DFT results

## diamond cubic Si, (Sb_{Si}–C_{Si}) defect complex, charge 0, C3v symmetry, local vibrational mode: the only one, 2-fold degenerate
PBEsol at r2SCAN's lattice results
harmonic mode frequency ω (64-site supercell, Brillouin zone sampled at one point): 659 cm^-1

## hydroxylated α-cristobalite SiO2(101) (single silanols, 4.9 OH/nm²), band of the Si-O stretch of OH bonded to Si (mixed with the motion of the slab's own bonds; 2 modes per cell) at the reacting site after the step O-H* + HfBr4 → O-HfBr3* + HBr, 1.6 nm² cell
rev-vdW-DF2 results
remark: such values missed their lab check in r2SCAN+rVV10; the product may have lower forms
intensity-weighted mean harmonic frequency: 924 cm^-1

## β-Si3N4(0001) functionalized with NH2 at 6.0/nm² and NH at 6.0/nm², band of the N-H stretch of hydrogen-bonded NH2 bonded to two Si (the higher in wavenumber of 2 such; one mode per cell) at the reacting site after the step N-H* + MoCl5 → N-MoCl4* + HCl, 1.5 nm² cell
r2SCAN+rVV10 results
remark: such values missed their lab check in r2SCAN+rVV10; the product may have lower forms
harmonic vibrational wavenumber ν̃: 3192 cm^-1
vibrational wavenumber in the harmonic approximation with hydrogen exchanged for deuterium: 2330 cm^-1

## HfO2 in Pca21, vacancy of O next to interstitial H, charge +1, at a 3-fold site of O, C1 symmetry, local vibrational mode: the highest of 3
DFT-r2SCAN results
remark: the H fills the vacancy
ω_harm: 1311 cm^-1
harmonic frequency with the defect's H replaced by D: 941 cm^-1

## wurtzite ZnO, Si_{Zn} center, charge +2, C3v symmetry, local vibrational mode: the 2nd highest of 3, mainly a stretch of O-Si
PBEsol at r2SCAN's lattice results
remark: its lab check passed, but had no case like this
ω_harm: 796 cm^-1

## 4H-SiC, H interstitial next to a vanadium substitutional on Si, 4H polytype, charge +1, C1 but nearly Cs symmetry, local vibrational mode: the highest of 2, mainly a stretch of C-H
HSE06 at r2SCAN's lattice results
remark: rough, as the stretch pulls hard on its neighbours
ω_harm: 3105 cm^-1

## hydroxyl-covered (0001) face of alpha-Al2O3 with 15.3 bridged OH groups/nm², band of the bend of OH bonded to two Al (the 4th highest in wavenumber of 4 such; 3 modes per cell) at the reacting site after the step O-H* + Hf(MeCp)2Me(OMe) → O-Hf(MeCp)2(OMe)* + CH4, 1.4 nm² cell
DFT-PBEsol results
remark: such values missed their lab check in r2SCAN+rVV10; the product may have lower forms; less sure, as it couples to atoms that were held
intensity-weighted mean harmonic frequency: 612 cm^-1

## gaseous CrO3⁺, doublet, cation of: chromium trioxide
ωB97X-D3(BJ) results
vibrational wavenumber in the harmonic approximation (mode 1 out of 6, lowest first): 251 cm^-1
vibrational wavenumber in the harmonic approximation (mode 2 out of 6, lowest first): 253 cm^-1
vibrational wavenumber in the harmonic approximation (mode 3 out of 6, lowest first): 418 cm^-1
vibrational wavenumber in the harmonic approximation (mode 4 out of 6, lowest first): 765 cm^-1
vibrational wavenumber in the harmonic approximation (mode 5 out of 6, lowest first): 1039 cm^-1
vibrational wavenumber in the harmonic approximation (mode 6 out of 6, lowest first): 1109 cm^-1